{"formula": "Zr3GeN", "sg": "Cmcm", "case": "compare: mixture", "xc": "PBEsol against the same mixture relaxed again", "E(compound) − E(competing-phase mixture) in PBEsol [meV atom⁻¹]": -46}
{"formula": "In5Y3O12", "sg": "Ia-3d, no. 230", "xc": "HSE06 hybrid DFT", "formation energy per atom [eV atom⁻¹]": -2.31}
{"formula": "(110)-oriented Au3La4Ge surface", "sg": "Pmm2, no. 25", "xc": "r2SCAN meta-GGA", "specific surface energy [J/m²]": 0.83}
{"formula": "LiLa2MoO6", "sg": "P21/c", "xc": "r2SCAN meta-GGA", "crystal density [g/cm3]": 6.32, "energy above the lowest-energy combination of other phases [meV atom⁻¹]": 19, "cohesive energy E_c [eV atom⁻¹]": 6.22}